DFT (PBEsol) run on rhombohedral Zn7S4Se3 (R3m, #160), biaxially strained by +0.75% in the (0001) plane finished: εzz (z normal to the (0001) plane) = -0.454 %
DFT (PBEsol) run on rhombohedral ordered In0.5Ga0.5P0.5As0.5 (R3m, #160), biaxially strained by -0.5% in the (0001) plane finished: εzz (z normal to the (0001) plane) = 0.273 %
DFT (PBEsol) run on CoNi3Al4 (R-3m), +3% biaxial strain in the (0001) plane finished: εzz (z normal to the (0001) plane) = -1.316 %
DFT (PBEsol) run on InGaPSb (R3m), -1% biaxial strain in the (0001) plane finished: εzz (z normal to the (0001) plane) = 0.603 %
DFT (PBEsol) run on rhombohedral ordered Hf0.6Ti0.4N (R-3m, #166), biaxially strained by -2.25% in the (0001) plane finished: εzz (z normal to the (0001) plane) = 1.870 %
DFT (PBEsol) run on trigonal RuCoNiAl6 (P-3m1, #164), biaxially strained by +1% in the (0001) plane finished: εzz (z normal to the (0001) plane) = -1.016 %
DFT (PBEsol) run on PbCaTi2O6 (R3m), -1% biaxial strain in the (0001) plane finished: εzz (z normal to the (0001) plane) = 0.716 %
DFT (PBEsol) run on trigonal ordered HgS0.5Se0.5 (P3m1, #156), biaxially strained by -2.4% in the (0001) plane finished: εzz (z normal to the (0001) plane) = 2.290 %